Computed values

Within r2SCAN+rVV10, the Mg3Ga2Sb2TeSe2 (010) surface in Imm2 is found to have a surface energy per unit area of 0.50 J m⁻².
Within HSE06, orthorhombic CaBr2 is found to have a computed direct band gap of 5.93 eV and a computed Eg (with SOC) of 5.77 eV.